First-principles data

NiPdGa (No. 12) was studied in r2SCAN, where its density equals 9.91 g/cm³, its energy above competing phases equals 77 meV/atom, its cohesive energy equals 4.26 eV/atom and its states at Fermi level equals 0.35 per eV per atom.
La7InAl7VO24 (No. 1) was studied in r²SCANh, where its density equals 6.34 g/cm³ and its energy above competing phases equals 93 meV/atom.
Within r2SCAN, HgZnS2 (No. 160) is found to have a density of 6.06 g/cm³, an energy above competing phases of 53 meV/atom and a cohesive energy of 2.52 eV/atom.
Within r2SCAN, Nb4B3C2 (Cmcm) is found to have a density of 7.42 g/cm³, a cohesive energy of 7.38 eV/atom and a states at Fermi level of 0.182 per eV per atom.
Ta2V3Mn (R-3m) was studied in r2SCAN, where its density equals 10.93 g/cm³, its energy above competing phases equals -38 meV/atom, its cohesive energy equals 5.72 eV/atom and its states at Fermi level equals 0.39 per eV per atom.
UOs2Si2 (No. 139) was studied in r2SCAN, where its density equals 13.44 g/cm³, its energy above competing phases equals -87 meV/atom, its cohesive energy equals 6.89 eV/atom and its states at Fermi level equals 0.61 per eV per atom.
LiMgAs (No. 216) was studied in r²SCAN+rVV10, where its density equals 3.03 g/cm³, its energy above competing phases equals -90 meV/atom and its cohesive energy equals 3.05 eV/atom.
Pd3Bi2P (No. 36) was studied in r2SCAN, where its density equals 10.74 g/cm³, its energy above competing phases equals 43 meV/atom, its cohesive energy equals 3.70 eV/atom and its states at Fermi level equals 0.37 per eV per atom.
Sm2BiO2 (No. 139) was studied in r2SCAN, where its density equals 8.37 g/cm³, its energy above competing phases equals -88 meV/atom and its states at Fermi level equals 0.13 per eV per atom.
Within r2SCAN, hexagonal TaB2 is found to have a density of 12.30 g/cm³, an energy above competing phases of 66 meV/atom, a cohesive energy of 7.42 eV/atom and a states at Fermi level of 0.32 per eV per atom. As measured, TaB2 (P6/mmm) has a density of 12.54 g/cm³ and a cohesive energy of 7.37 eV per atom (hexagonal, atomization energy from thermochemical data at 298 K).
Within r²SCAN+rVV10, LiCeZnAs2 (No. 156) is found to have a density of 5.62 g/cm³, an energy above competing phases of 17 meV/atom and a cohesive energy of 3.79 eV/atom.
Within r2SCAN, WCr (Cmmm) is found to have a density of 13.69 g/cm³, an energy above competing phases of 170 meV/atom, a cohesive energy of 5.56 eV/atom and a states at Fermi level of 0.23 per eV per atom.
scheelite ZrGeO4 was studied in r2SCAN, where its density equals 6.00 g/cm³, its energy above competing phases equals -12 meV/atom and its cohesive energy equals 6.26 eV/atom.
Within r2SCAN, Ti5GeSb2 (No. 140) is found to have a density of 6.57 g/cm³, an energy above competing phases of -23 meV/atom, a cohesive energy of 4.71 eV/atom and a states at Fermi level of 0.80 per eV per atom.
Rb2Au12Sn7 (No. 174) was studied in r2SCAN, where its density equals 11.65 g/cm³, its energy above competing phases equals 54 meV/atom, its cohesive energy equals 3.26 eV/atom and its states at Fermi level equals 0.33 per eV per atom.
Ag4CdGe2S7 (No. 9) was studied in r2SCAN, where its density equals 4.78 g/cm³, its energy above competing phases equals 4 meV/atom and its cohesive energy equals 3.31 eV/atom.
Within r2SCAN, PrMoN2 (No. 62) is found to have a density of 8.13 g/cm³, an energy above competing phases of 33 meV/atom and a states at Fermi level of 0.09 per eV per atom.
Within r2SCAN, Ir8As23Se (Pm) is found to have a density of 8.93 g/cm³, an energy above competing phases of 28 meV/atom and a cohesive energy of 4.39 eV/atom.
Within r2SCAN, Ta2MoRe (No. 225) is found to have a density of 16.31 g/cm³, an energy above competing phases of -16 meV/atom, a cohesive energy of 7.66 eV/atom and a states at Fermi level of 0.46 per eV per atom.
Ta2CrRe (No. 225) (no spin) was studied in r2SCAN, where its density equals 16.07 g/cm³, its cohesive energy equals 6.97 eV/atom and its states at Fermi level equals 0.534 per eV per atom.
ScFe4Si2 (No. 58) was studied in r2SCAN, where its density equals 5.85 g/cm³, its energy above competing phases equals 18 meV/atom, its cohesive energy equals 4.96 eV/atom and its states at Fermi level equals 0.49 per eV per atom.
Within r2SCAN, La2IrPd3Ge4 (No. 115) is found to have a density of 9.29 g/cm³, an energy above competing phases of 42 meV/atom, a cohesive energy of 5.13 eV/atom and a states at Fermi level of 0.58 per eV per atom.
Cd2SnSiP4 (No. 82) was studied in r²SCAN+rVV10, where its density equals 4.46 g/cm³, its energy above competing phases equals 3 meV/atom and its cohesive energy equals 3.36 eV/atom.
Within r²SCAN+rVV10, MgAl2Po4 (I-4) is found to have a density of 6.21 g/cm³, an energy above competing phases of -12 meV/atom and a cohesive energy of 3.14 eV/atom.
orthorhombic perovskite CaCrO3 was studied in r²SCAN+U+rVV10, where its density equals 4.47 g/cm³ and its energy above competing phases equals 30 meV/atom.
Cu3GeO4 (No. 63) was studied in r²SCAN+rVV10, where its density equals 5.08 g/cm³, its energy above competing phases equals 145 meV/atom and its cohesive energy equals 4.45 eV/atom.
Rb2LiTlCl6 (No. 225) was studied in r²SCAN+rVV10, where its density equals 3.74 g/cm³, its energy above competing phases equals 4 meV/atom and its cohesive energy equals 3.12 eV/atom.
NiCd (P4/mmm) was studied in r2SCAN, where its density equals 9.70 g/cm³, its energy above competing phases equals 98 meV/atom, its cohesive energy equals 2.78 eV/atom and its states at Fermi level equals 0.37 per eV per atom.
Sm2O3 (No. 164) was studied in r2SCAN, where its density equals 7.89 g/cm³ and its energy above competing phases equals 17 meV/atom. As measured, Sm2O3 (phase not stated) has a density of 7.43 g/cm³ (288 K, pycnometry).
tI32-BaGe3 was studied in r²SCAN+rVV10, where its density equals 6.10 g/cm³, its energy above competing phases equals 115 meV/atom, its cohesive energy equals 3.97 eV/atom and its states at Fermi level equals 0.38 per eV per atom.
Within r2SCAN, Y3Co3Si7 (No. 38) is found to have a density of 5.16 g/cm³, an energy above competing phases of 10 meV/atom, a cohesive energy of 5.25 eV/atom and a states at Fermi level of 0.43 per eV per atom.
MoMn3B4 (Pm) was studied in r2SCAN, where its density equals 6.93 g/cm³, its energy above competing phases equals 32 meV/atom, its cohesive energy equals 5.46 eV/atom and its states at Fermi level equals 0.33 per eV per atom.